Calculations on Mg at the (10-12)[1-210] symmetric tilt grain boundary in hcp Ru (substituting for Ru 3.4 Å from the boundary plane, one solute atom per 0.69 nm²) with r2SCAN (remark: this method missed its lab check) yield a segregation energy from a substitutional site in bulk Ru (negative if bound) of -0.31 eV.